DFT results

[r²SCAN+rVV10] Cr2Mo2Te5 in P6_3/mmc (remark: the magnetic order is undecided): largest atomic moment = 3.26 μB, magnetisation = 0.31 T, size of the spin polarisation at Fermi level = 39 %, lead of parallel spins over the best other order = 0.0 meV per magnetic atom